Simulation summary

According to PBE0-D3(BJ)//ωB97X-D3(BJ), the gas-phase oxidative addition Cu(hfac) + N2H4 → Cu(hfac)(NH2)2 (hfac: hexafluoroacetylacetonate) (remark: the same calculation in ωB97M-V missed its lab check on transition metals' reaction enthalpies) has a ΔrH(298 K) of -26.5 kJ/mol.